First-principles data

A neutral Ni vacancy in BNiRh2Sc (space group P4/mmm) (30-atom cell, from the pure elements) was studied in r2SCAN+rVV10 (remark: doubtful: it includes the strain energy of another functional's geometry), where its E_f equals 1.00 eV.
Within DFT (PBEsol), the ordered Ga0.5Al0.5As (100) surface (space group Imm2) (3.7 Å film) (remark: doubtful) is found to have a density of states N(E) averaged over approximately E_F ± 0.2 eV of 0.353 states/eV per atom.
Within WC, the PdTa (100) surface (space group P4/nmm) (8.2 Å film) is found to have a density of states N(E) averaged over approximately E_F ± 0.2 eV of 1.099 states/eV per atom.
Within rev-vdW-DF2, AgAl2Ni (space group P4/mmm) is found to have a density of states N(E) averaged over approximately E_F ± 0.4 eV of 0.272 states/eV per atom.
Within DFT (r2SCAN), the BrHSSr (11-20) surface (space group P63mc) (11.7 Å film) is found to have an E_surf of 0.34 J/m2.
Within DFT (PBEsol), a (10-10) slab of cesium bromide (about 13 Å thick, with Tl for the outermost Cs) is found to have a mean nearest-neighbour distance of 3.409 Å, an out-of-plane distance between the outermost atoms of 10.09 Å and a shortest interatomic distance between a substituted site and the remainder of the film of 3.268 Å.
Within WC, the (100) surface of Y3PSb2 (space group I4/mmm) (10.5 Å film) (remark: doubtful) is found to have a density of states N(E) averaged over approximately E_F ± 0.2 eV of 0.323 states/eV per atom.
Within rMS-RPBEl, a sheet of In2Ga4Te3Se3 (space group Cm) (1 layer) (remark: doubtful) is found to have an ionization potential of 5.32 eV.
Within hybrid DFT (HSE06), the BiK2Rb (11-20) surface (space group P-6m2) (6.2 Å film) is found to have a calculated lowest direct bandgap of 0.377 eV.
Within BEEF-vdW, Fe incorporated on the Co sublattice in CoPdPtV (space group I-4m2) (1 in 8) (remark: doubtful) is found to have a density of states N(E) averaged over approximately E_F ± 0.4 eV of 1.018 states/eV per atom, a spin polarization P close to the Fermi level of -50.90 %, a net spin magnetization integrated over the cell of 4.544 μB and a maximum atom-resolved spin moment of 2.650 μB.
Within hybrid DFT (HSE06), Li2Se3Sn2 (space group P-1) is found to have a calculated maximum gap around the Fermi energy of 0.329 eV and a calculated energy gap between occupied and unoccupied states of 0.329 eV.
A neutral Cr vacancy in C15 ZrCr2 (space group Fd-3m) (24-atom cell, Cr-rich) was studied in DFT (r2SCAN), where its E_f equals 3.37 eV.